tetragonal Cd3SnSe4 in I-42m by PET-OMat-S (machine-learned potential) => mean atomic volume 32.0 Å³/atom
orthorhombic CuAu5In2 in Pmm2, (010) in-plane biaxial strain of +2% by PBEsol => mean atomic volume 17.4 Å³/atom
TiNbGe2Si2 in F222 by PBEsol => mean atomic volume 14.9 Å³/atom
tetragonal RuAu3Al4 in P4/mmm by optPBE-vdW => mean atomic volume 15.7 Å³/atom
hexagonal Hf2Si in P-62m by PBEsol => mean atomic volume 18.5 Å³/atom
tetragonal ThRhAs in P-42m by PBEsol => mean atomic volume 22.5 Å³/atom
monoclinic In2VF6 in C2/m, collinear AFM, moments changing sign from one (001) plane to the next by PBEsol => mean atomic volume 16.3 Å³/atom
trigonal In2AlPAs2 in P-3m1 by PET-OMAD-S (machine-learned potential) => mean atomic volume 20.4 Å³/atom